Computed values

With HSE06 hybrid DFT, we obtain for Si on O's site in cubic Sc2O3 (space group Ia-3) (with the pure elements as reservoirs) (remark: not checked against measurements) an E_f(q = -2, E_F = E_VBM) of 19.76 eV.